compound, system, theory, remark, "core-level C 1s binding energy (from the vacuum level of the adsorbate-free surface, calibrated to one measured line) [eV]"
"(-111)-oriented monoclinic HfO2 with a hydroxylated surface holding 2.3 terminal OH, 2.3 bridged OH and 2.3 H2O per square nanometre", "C atom (bonded to H and 2 C; one of 5 alike) of intact adsorbed aniline, θ = 0.76 nm⁻²", HSE06 ΔSCF on r2SCAN+rVV10 geometries, "its lab check passed, but had no case like this", 289.92